## trigonal ordered Si0.5Ge0.5 [P3m1], v_{Ge}× (site 1 of 4), 32-atom supercell
SCAN results
calculated energy gap between occupied and unoccupied states: 0.000 eV

## trigonal ordered WS0.5Se1.5 [P3m1], v_{W}× (next to 3 S and 3 Se), 24-atom supercell
HSE03 results
remark: doubtful: the moment doesn't fit the electron count, so bands are partly filled on this k-mesh
calculated energy gap between occupied and unoccupied states: 0.000 eV
total magnetic moment per cell: 1.5 Bohr magnetons
maximum site-projected spin moment: 0.141 Bohr magnetons